{"compound": "monoclinic Ni2Cu5", "space_group": "#12", "method": "CHGNet 0.3.0 (machine-learned potential)", "volume [Å³/atom]": 11.4}
{"compound": "trigonal CrTaNb4N6", "space_group": "#156", "system": "in the unit cell of TiTaNb4N6", "method": "LDA", "density of states N(E) averaged over approximately E_F ± 0.4 eV [states/eV per atom]": 0.315, "maximum site-projected spin moment [μB]": 0.001}
{"compound": "CdZn3S2Te2", "space_group": "Cmm2", "system": "+1% biaxial strain in the (010) plane", "method": "r2SCAN", "a [Å]": 8.363, "unit-cell parameter b [Å]": 8.313, "lattice parameter c [Å]": 5.890, "D_calc [g/cm3]": 5.092, "nearest-neighbor distance averaged over all atoms [Å]": 2.478, "min. Cd–1NN distance [Å]": 2.576}
{"compound": "HfSnS2Se2", "system": "isolated sheet, uniaxial Δa/a_0 = +1.5% at fixed transverse dimensions, with a the shortest lattice vector", "method": "HSEsol", "remark": "doubtful", "IP [eV]": 6.50}
{"compound": "orthorhombic silver copper selenide (AgCuSe)", "space_group": "#63", "system": "strained +3.6% in shear between [001] and [100]", "method": "PBEsol", "lowest Γ-point phonon frequency excluding acoustic modes (imaginary reported as negative) [cm⁻¹]": 22.70}
{"compound": "Ru2Co2Zn2SiGe", "space_group": "P-4m2", "system": "+4.5% shear strain between [100] and [001]", "method": "PBEsol", "remark": "doubtful", "density of states N(E) averaged over approximately E_F ± 0.2 eV [states/eV per atom]": 0.390}
{"compound": "tetragonal Cu2In5", "space_group": "#139", "method": "PET-OMat-S (machine-learned potential)", "remark": "without LO-TO splitting", "maximum zone-center phonon frequency (no LO-TO splitting) [cm⁻¹]": 137}
{"compound": "hexagonal ZrWN2", "space_group": "#187", "system": "under an applied pressure of 4 GPa", "method": "r2SCAN", "density of states N(E) averaged over approximately E_F ± 0.2 eV [states/eV per atom]": 0.160, "mean Fermi velocity ⟨v_F⟩ [10⁵ m/s]": 2.828}